First-principles data

1. a-InZnO (In:Zn = 5:1), H atom (neighbours Zn at 1.82 Å (which has 4 O), In at 2.11 Å (5 O), In at 2.16 Å (5 O), In at 2.38 Å (4 O); nearest O at 2.50 and 2.54 Å) at an O vacancy holding one H (charge 0; as H on metal; the missing O was bonded to 3 In and 1 Zn; nearest metals Zn at 2.1 Å, In at 2.1 Å, In at 2.2 Å, In at 2.4 Å and In at 3.4 Å): LAK on r2SCAN geometries (remark: a learned potential made the glass; it may ionize in a larger cell; this form is never the stable one in HSE06) local s spin magnetization inside the PAW sphere 0.006 electrons
2. SiGe (F-43m) with Al on 3.7% of the Si sites (8.7×10²⁰ cm⁻³), ordered alloy, periodic array of neutral dopants, at the undoped r2SCAN lattice, no spin-orbit coupling: LAK on r2SCAN geometries (remark: the same calculation in HSE06 missed its lab check) conductivity effective mass of the undoped host with the same number of holes in the rigid-band model 0.342 m₀, unscreened free-carrier plasma energy from rigid emptying of the undoped host's valence bands to the same hole concentration 1.87 eV
3. m-HfO₂, aluminum–hydrogen complex (Al_Hf–Hᵢ), total magnetization (μB): 1 for q = -1, 0 for q = -2, metastable minimum for q = -2: HISS (remark: one charge is never the lowest (negative U); a lower electronic state was found; depends on the cell's size; such values missed their lab check) vertical photoionization energy for electron emission from charge state -2 0.96 eV
4. one added water molecule (whole or as two hydroxyls) in amorphous In-Zn oxide (In:Zn = 1:3), mean over sites beside voids, Fermi level at the conduction band minimum, against water vapour: DD-PBE0 (remark: a learned potential made the glass; not checked against measurements, and a related check on crystals missed; without dispersion; the sites that gave a value needn't be typical) formation energy (charge 0, as a whole molecule) -0.29 eV
5. H–Si(111) (one Si–H bond per top-layer atom), F atom (bonded to Si of the surface) of reacted NF3 (split into F2N (on Si) and F (on Si)), surface coverage 0.87 nm⁻²: r2SCAN+rVV10 (remark: other products may be lower) adsorbate–substrate bond distance d(F–Si) 1.61 Å, z − z(top heavy atom of the adsorbate-free surface) 1.5 Å
6. bare monoclinic WO₃(001) substrate, ordered monolayer of the phosphonic acid C6H7O3P (R-PO(OH)2 → RPO3H* + H*, R = phenyl, H* on a surface anion): optB88-vdW on rev-vdW-DF2 geometries (remark: this kind of calculation missed its lab check; at one density or more, protons moved, so the layer isn't quite the equation's product) preferred areal density based on per-molecule energy (1.84 versus 3.69) 3.69 molecules/nm²
7. 4H-SiC in P63mc, Ta on Si's site, 4H polytype, quasi-cubic (k) Si site, charge +1, no free-carrier scattering, 1e20 defects/cm³: HSE06 (partly with r2SCAN force constants) + T-matrix and Boltzmann transport (remark: the same calculation in r2SCAN missed its lab check on dopants that give free carriers; the defect's scattering is probably a little low; from a small supercell, whose images affect the defect strongly) average inverse relaxation time for phonon-defect scattering at 2 THz (force-constant change ΔK only) 0.23 ns⁻¹, average inverse relaxation time for phonon-defect scattering at 3 THz (force-constant change ΔK only) 1.2 ns⁻¹, average inverse relaxation time for phonon-defect scattering at 4 THz (force-constant change ΔK only) 4.2 ns⁻¹, average inverse relaxation time for phonon-defect scattering at 6 THz (force-constant change ΔK only) 35 ns⁻¹, average inverse relaxation time for phonon-defect scattering at 8 THz (force-constant change ΔK only) 94 ns⁻¹, average inverse relaxation time for phonon-defect scattering at 12 THz (force-constant change ΔK only) 31 ns⁻¹
8. a-In–Ga–Zn–O with cation ratio In:Ga:Zn = 1:2:1, 13 O atoms (those within 4 Å of the defect) at an O vacancy holding one H (charge +1; as H on metal; the missing O was bonded to 2 In and 1 Ga; nearest metals In at 2.0 Å, In at 2.1 Å, Ga at 3.0 Å, In at 3.3 Å and Zn at 3.3 Å): DFT-r2SCAN (remark: not checked against measurements; a learned potential made the glass; without the cell's charged background, about 0.2 eV higher per unit of positive charge) site-averaged initial-state O 1s CLBE shift relative to the same sites without the defect 0.08 eV
9. gaseous InFCl, name: chlorofluoroindium: ωB97M-V//ωB97X-D3(BJ) contribution of indium 5s atomic orbitals to the molecular orbital holding the excess electron in the relaxed anion 51 %, contribution of chlorine 3p atomic orbitals to the molecular orbital holding the excess electron in the relaxed anion 22 %, contribution of indium 5p atomic orbitals to the molecular orbital holding the excess electron in the relaxed anion 13 %, contribution of fluorine 2p atomic orbitals to the molecular orbital holding the excess electron in the relaxed anion 10 %, share of the attached electron's orbital in the relaxed anion not accounted for by the isolated atoms' occupied shells 4 %, √⟨r²⟩ of the excess-electron orbital at the anion's equilibrium structure 2.1 Å
10. HCOOH on F-precovered Mo(110) (7.1 F/nm²), periodic surface cell of 1.12 square nanometres: rev-vdW-DF2 (remark: the layer rearranges into a higher form than its reference, and a lower one may exist) minimum adsorbate–surface O–Mo distance 2.08 Å, minimum adsorbate–surface C–Mo distance 2.41 Å, d_max(O-C) within the adsorbate 1.45 Å, adsorbate C–H bond length 1.10 Å, adsorbate O–H bond length 0.98 Å
11. hydroxylated monoclinic ZrO2(-111), with 4.5 bridging OH per nm², carrying the product of O-H* + Ru(EtCp)2 → O-Ru(EtCp)* + EtCpH, reaction Ru(EtCp)* + H2 → RuH* + EtCpH, at a gas pressure of 10 Pa, in a 1.33 nm² simulation cell: transition-state theory on ωB97M-V//r2SCAN+rVV10 (remark: not checked against measurements; the precursor's own reaction is doubtful) Arrhenius-form activation energy for release of the gaseous product from the surface at 250 °C 2.61 eV, decadic logarithm of the rate constant for release of the gaseous product from the surface in s⁻¹ at 250 °C -6.0
12. the aqueous cleavage of the Si-N bond of Si(NH2)3-NHSiH3 (a cluster model of silicon nitride) by H2SO4, 3 further explicit waters, etchant at 1 mol/L, its parts already together, associative path: r2SCAN-D4/SMD//B3LYP-D4 (remark: this method missed its lab check; probably overstates the barrier, as another protonated group would leave first; ωB97M-V's Si-N barriers are far below those from measured etch rates) ΔG‡(25 °C, largest rise from reactants or any earlier minimum) 55.9 kJ mol⁻¹, log10(k_Eyring/s⁻¹) per bond at 25 °C with 1 mol/L pre-associated etchant 3.0
13. a parallel bilayer of GaS on H-MoTe2 midway between AbA BccB and AbA CaaC stacking, sites lettered from the bottom, anions in capitals, strained to a common lattice: r2SCAN+rVV10 (remark: not checked against measurements) energy relative to AbA BccB stacking 18.76 meV per unit cell, van der Waals gap (distance between facing atomic planes) 3.529 Å, potential step (top vacuum minus bottom vacuum) 32.6 mV
14. cubic Rh in Fm3̄m, #225, bound vacancy–sulfur pair, vacancies in thermal equilibrium, S₂ partial pressure of 1 bar, neglecting compound formation: PBEsol on rescaled r2SCAN geometries (remark: not checked against measurements) log10 of the sulfur solubility (atoms per host atom) at 100 °C -6.6, log10 of the sulfur solubility (atoms per host atom) at 400 °C -5.2, log10 of the sulfur solubility (atoms per host atom) at 800 °C -4.5
15. Ag3O in P-31m, r2SCAN structure: r2SCAN + spin-orbit coupling (remark: it has a gap, or nearly one, in some functional, so may be no metal) average carrier speed at the Fermi level 3.99 ×10⁵ m/s
16. L12 Al3Zr(111) with 16.4 O atoms per nm², deposited at random and annealed, mean of 2 samples, 116 Å² surface cell: r2SCAN + Boltzmann transport (remark: this method missed its lab check on pure metals; a wider cell would probably scatter more) drift-momentum loss fraction 1 − p on electron scattering (specular = 0) 0.624, (ρ − ρ_bulk)·d per surface of a thick film 10.96 μΩ cm nm
17. hydroxylated h-La₂O₃(0001) (10.0 OH nm⁻²), band of the O-H stretch of hydrogen-bonded OH bonded to three La (one mode per cell), slab model with a cell area of 1.2 nm²: DFT-PBEsol (remark: one of several forms of this termination) mean length of the bonds involved in the stretch 1.016 Å
18. B at the Ir/SiO₂ coincidence phase boundary, (111) plane of Ir against the O-terminated (0001) plane of α-quartz SiO₂, most favorable segregation site, 1 solute per 0.83 nm², supercell with 13:4 surface cells, rotation angle 13.9°, in-plane strains in SiO₂ of -0.4% and -0.4%: DFT-r2SCAN (remark: an idealized interface, with no sites tried inside the SiO2; the partner has distorted; a lower, rearranged form isn't counted) minimum B-O distance from the solute 1.36 Å, B solute charge from Bader analysis 1.84 e, Voronoi volume of the B solute 9.6 Å3
19. amorphous In-Ga-Zn oxide (In:Ga:Zn = 1:3:6), H atom (neighbours Zn at 1.67 Å (which has 3 O), Zn at 1.74 Å (3 O); nearest O at 2.83 and 2.88 Å) at an O vacancy holding one H (charge +1; as H on metal; the missing O was bonded to 1 Ga and 3 Zn; nearest metals Zn at 1.8 Å, Zn at 1.9 Å, Zn at 2.3 Å, Ga at 2.8 Å and Zn at 3.3 Å): DFT-r2SCAN (remark: such values missed their lab check, which had only other elements; a learned potential made the glass) NQCC C_Q for ²H 0.048 MHz, EFG asymmetry parameter η 0.69
20. wurtzite GaN, nitrogen vacancy defect (Vac_N), total spin moment of 0 μB in the +3 charge state and 1 μB in the +2 charge state: r2SCAN + one-dimensional multiphonon theory with HSE06 coupling (remark: one charge is never the lowest (negative U); one charge would lose its carrier to a band; from an extrapolated curve; other routes probably dominate; such values missed their lab check badly, and real capture can be far faster) direct MPE electron capture cross section at 300 K (initial charge +3) 6.2e-20 cm²
21. wurtzite GaN with Li on 4.17% of the cation sites and Si on 8.33% of the cation sites, stress-free, one quasi-random Ga42Si4Li2N48 cell, single domain: DFT-r2SCAN (remark: not checked against measurements) piezoelectric stress constant e33 0.74 C/m², piezoelectric stress constant e31 -0.39 C/m², piezoelectric stress constant e15 -0.27 C/m², effective thin-film piezoelectric coefficient e31,f -0.56 C/m²
22. clean Au(111), ordered monolayer of the phosphonic acid C18H39O3P (R-PO(OH)2 → RPO3H* + ½ H2, R = octadecyl), 3.92 molecules/nm², 2 per cell: r2SCAN+rVV10 on rev-vdW-DF2 geometries (remark: not checked against measurements; without the herringbone reconstruction) SAM formation energy per molecule vs the unfunctionalized surface and gas-phase precursor (negative if exothermic) -2.02 eV, work function of the bare surface 5.30 eV
23. cubic C in Fd3̄m, #227, mercury at a substitutional site (Hg_C), total spin moment of 3 μB in the +1 charge state and 2 μB in the 0 charge state: HISS (remark: the spin is unsure; such values missed their lab check) full width at half maximum of the emission band at 0 K for electron capture at charge +1 0.18 eV, luminescence band width at 0 K for capture of a hole by the defect with charge 0 0.18 eV
24. ZrO₂ (polar orthorhombic, Pca2_1) with La on 6.25% of cation sites and O-site vacancies of which 1.56% of O sites are compensating and 1.56% uncompensated, fully relaxed Zr₃₀La₂O₆₂ supercell, one special quasi-random structure: DFT-HSE06 (remark: not checked against measurements) theoretical E_gap (counting any defect levels) 1.2 eV
25. the gas-phase reaction Nb(NtBu)(NEt2)3 + SiH4 → Nb(NtBu)H(NEt2)2 + SiH3(NEt2): transition-state theory on ωB97M-V (remark: not checked against measurements; a lower saddle may have been missed) log10 of the pseudo-first-order rate constant in s⁻¹ at 100 Pa of co-reactant and 200 °C -4.8, log10 of the pseudo-first-order rate constant in s⁻¹ at 100 Pa of co-reactant and 300 °C -3.8, log10 of the pseudo-first-order rate constant in s⁻¹ at 100 Pa of co-reactant and 400 °C -3.0
26. polar o-ZrO₂ with 3.12% of the cations replaced by Ca and 1.56% of the O sites left vacant as compensation, (001)-oriented film, ε = +3% (biaxial), one Zr₃₁CaO₆₃ special quasirandom structure, monodomain, x1 along the long cell axis, x3 along P referenced to fluorite: DFT-PBEsol (remark: not checked against measurements) C44 68 GPa, C55 38 GPa, C66 73 GPa
27. pristine bixbyite In₂O₃(111) surface, reaction In(CH3COO)3* + 3 H* (on O) → In vacancy holding 3 H + In(CH3COO)3(g) at a top In atom (originally bonded to 5 O), in-plane supercell area: 1.78 nm2: ωB97M-V//r2SCAN+rVV10 (remark: not checked against measurements; a state may be metastable) desorption energy (E_des) of the etch product 4.11 eV
28. dissociation of SiBrCl₂* into SiBrCl* and Cl* on the Si-terminated TiSi(210) surface (lattice parameters b < c < a): rev-vdW-DF2 chlorine-silicon distance in the activated complex (bond being broken) 2.88 Å, magnitude of the TS imaginary frequency with the slab atoms held fixed 100 1/cm, Bader charge on the adsorbate in the transition state (net) -0.87 e, ΔE_ZPE‡ for the forward reaction -0.01 eV
29. an O vacancy near the interface of Si4O5N2 on Si(001), 3.4 Å into the amorphous Si4O5N2 from interface 2, at a site bonded to 2 Si: DFT-r2SCAN (remark: one site in one model; one charge is only metastable; the same calculation in HSE06 missed its lab check) (+2/+1) charge transition level above the Si VBM -0.32 eV, (+2/0) charge transition level above the Si VBM -0.88 eV, (+1/0) charge transition level above the Si VBM -1.45 eV
30. tetragonal HfGa₂ in I4₁/amd, #141, geometry optimized at the r²SCAN level: DFT-PBEsol average carrier speed at the Fermi level 6.09 ×10⁵ m/s
31. gas-phase reaction HfCp2Cl2 → HfCp2Cl + Cl: rev-vdW-DF2//PBE0-D3(BJ) (remark: not checked against measurements) Δ_rH(298 K) 445.4 kJ mol⁻¹
32. gas-phase reaction Ti(NMe2)4 → Ti(NMe2)3 + NMe2: r2SCAN-D4//PBE0-D3(BJ) (remark: not checked against measurements) BDE_298 323.8 kJ mol⁻¹